a-InGaZnO4, O atom (neighbours Ga at 1.91 Å (which has 5 O), In at 2.16 Å (4 O), In at 2.20 Å (5 O); 4.4 Å from the defect) at an O vacancy holding one H (charge 0; as H on metal; the missing O was bonded to 1 In, 1 Ga and 1 Zn; nearest metals Ga at 1.8 Å, Zn at 2.1 Å, In at 2.5 Å, Zn at 2.7 Å and Zn at 3.2 Å); HSE06 on r²SCAN geometries (remark: not checked against measurements; a learned potential made the glass; it may ionize in a larger cell; this form is never the stable one in HSE06); isotropic ¹⁷O hyperfine coupling -56.2 MHz; principal ¹⁷O hyperfine value (smallest in size) -42.2 MHz; principal ¹⁷O hyperfine value (middle in size) -42.6 MHz; principal ¹⁷O hyperfine value (largest in size) -83.8 MHz